formula	space group	system	method	calculated band gap [eV]
ordered CdSn0.5Ge0.5Sb0.125P1.875	P1	-	r2SCANh	1.4
AgCuI2	I-42d	-	r2SCAN meta-GGA	1.5
Mg2Ti3O8	P6_3mc	-	HSE06 hybrid DFT	4.5
BaLa2O4	Pnma	start: r²SCAN	GW (G0W0 from r2SCAN)	5.0
Ca2PtN2	Immm	-	HSE06 hybrid DFT	0.7
Ca12Bi7Ge12SbO48	R3	no spin	r2SCANh	3.7
In5P3Te3	Pmm2	-	HSE06 hybrid DFT	0.3
I-phase copper(I) tetrathiomolybdate	-	-	DD-r2SCANH with spin-orbit coupling	2.1
MgBeTe2	I-42d	-	DD-r2SCANH with spin-orbit coupling	2.9
Cu2In2TeS3	C2	-	HSE06 with spin-orbit coupling	1.0
In8Ga7Al16RuO48	C2	-	HSE06 hybrid DFT	2.2
Cd5BeSe6	C2	spin-paired calculation	HSEsol	1.8